[DD-r2SCAN] alpha-Al2O3 (space group R-3c), Hf on Al's site next to Zr on Al's site, in its lowest form at each charge (remark: not checked against measurements): relaxation volume for q = -1, E_F at the VBM = 26.0 Å3, charge-state -1 relaxation volume, Fermi level pinned to the conduction band edge = 17.9 Å3
[HSE06] 4H-SiC (space group P6_3mc), defect pair of a F substitutional on C and a vanadium substitutional on Si, ground-state structure at each charge state q (remark: not checked against measurements): Ω_rel at q = 0 = 9.2 Å3, slope of the defect formation energy versus biaxial strain in the (001) plane (tensile positive) for charge state 0 = -66 meV/%, dE_f/dε for uniaxial stress ∥ [100] (ε > 0 in tension, q = 0, min. over orientations) = -70 meV/%, highest slope of formation energy vs. tensile strain among defect orientations, uniaxial stress along [100], charge 0 = 63 meV/%
[DD-r2SCAN] orthorhombic HfO2 (space group Pca2_1), defect pair of a N substitutional on O and a Sc substitutional on Hf, ground-state structure at each charge state q (remark: not checked against measurements): relaxation volume for q = +3, E_F at the VBM = 6.8 Å3, charge-state +3 relaxation volume, Fermi level pinned to the conduction band edge = 12.2 Å3